Simulation summary

Si(001)(2×1)-H, band of the Si-H stretch of SiH2 bonded to two Si (the higher in wavenumber of 2 such; one mode per cell) at the reacting site before the step H* + H* → H2(g) (with both atoms from the first of two neighbouring top atoms that aren't dimerised (SiH-H and GeH-H); each site atom also has an outer H), cell area 2.4 nm² by r2SCAN+rVV10 (remark: not checked against measurements; this method's intensities are noisy on Si and Ge, and weak ones by twofold or more) => infrared intensity (per cell, field normal to the surface) 10 km/mol